First-principles data

r²SCAN predicts that TaCrIr2 (P4/mmm) has a magnitude of the spin contribution to the chromium magnetic moment in the presence of SOC of 2.84 μ_B.
r²SCAN gives FePt5Bi (P4/mmm) a magnitude of the spin contribution to the iron magnetic moment in the presence of SOC of 3.58 μ_B and a magnitude of the spin contribution to the platinum magnetic moment in the presence of SOC of 0.20 μ_B.
r2SCAN+U predicts that BaFe4Sb2O12 (I4/m) has a magnitude of the spin contribution to the iron magnetic moment in the presence of SOC of 3.95 μ_B.
r2SCAN+U gives BiNi2FeO6 (R3) a magnitude of the spin contribution to the nickel magnetic moment in the presence of SOC of 1.66 μ_B, a magnitude of the spin contribution to the iron magnetic moment in the presence of SOC of 3.96 μ_B and a total spin mag. moment incl. SO coupling of 5.00 μB per formula unit.
r2SCAN+U predicts that AgPu2F8 (P-1) has a magnitude of the spin contribution to the plutonium magnetic moment in the presence of SOC of 3.84 μ_B and a total spin mag. moment incl. SO coupling of 8.71 μB per formula unit.
r2SCAN+U+rVV10 predicts that FrNiI3 (P63/mmc) has a magnitude of the spin contribution to the nickel magnetic moment in the presence of SOC of 1.54 μ_B.
r²SCAN predicts that Tl3Np2TiS6 (C2/m) has a magnitude of the spin contribution to the neptunium magnetic moment in the presence of SOC of 3.43 μ_B, a magnitude of the spin contribution to the titanium magnetic moment in the presence of SOC of 0.92 μ_B and a total spin mag. moment incl. SO coupling of 8.73 μB per formula unit.
r²SCAN gives MnPd12Sb3 (P4/mmm) a magnitude of the spin contribution to the manganese magnetic moment in the presence of SOC of 4.28 μ_B.
r2SCAN+rVV10 predicts that AgSnH2F8 (P-1) has a magnitude of the spin contribution to the silver magnetic moment in the presence of SOC of 0.58 μ_B.
r²SCAN gives CrSn2 (Fddd) a magnitude of the spin contribution to the chromium magnetic moment in the presence of SOC of 3.29 μ_B.
r2SCAN+rVV10 gives Pd3CrTe8 (C2/m) a magnitude of the spin contribution to the chromium magnetic moment in the presence of SOC of 3.02 μ_B.
r²SCAN gives Fe2CoSn3 (Cmmm) a magnitude of the spin contribution to the iron magnetic moment in the presence of SOC of 2.71 μ_B, a magnitude of the spin contribution to the cobalt magnetic moment in the presence of SOC of 1.68 μ_B and a total spin mag. moment incl. SO coupling of 6.76 μB per formula unit.
r²SCAN gives HfMoFe (Imma) a magnitude of the spin contribution to the iron magnetic moment in the presence of SOC of 2.40 μ_B.
r2SCAN+rVV10 predicts that K2BiCrSe4 (P2/m) has a magnitude of the spin contribution to the chromium magnetic moment in the presence of SOC of 3.02 μ_B.
r2SCAN+rVV10 predicts that Li2PbPaBr8 (P-1) has a magnitude of the spin contribution to the protactinium magnetic moment in the presence of SOC of 0.89 μ_B and a total spin mag. moment incl. SO coupling of 0.94 μB per formula unit.
r2SCAN+rVV10 predicts that TaNb2Te2Se4 (P3m1) has a magnitude of the spin contribution to the tantalum magnetic moment in the presence of SOC of 0.03 μ_B and a magnitude of the spin contribution to the niobium magnetic moment in the presence of SOC of 0.52 μ_B.